Computed values

- ordered Ga0.5Al0.5Te, silicon dopant on a gallium site in a sheet, in-plane biaxial strain ε = -0.8%, substitution fraction 1/9: HSEsol calculated widest gap in the density of states around EF 2.032 eV, calculated highest occupied to lowest unoccupied eigenvalue gap 0.000 eV, maximum spin magnetic moment on a single atom 0.133 μB
- ordered MgGe0.5Si0.5N2 in Pc: PBE0+D3(BJ) calculated widest gap in the density of states around EF 5.578 eV, calculated highest occupied to lowest unoccupied eigenvalue gap 5.578 eV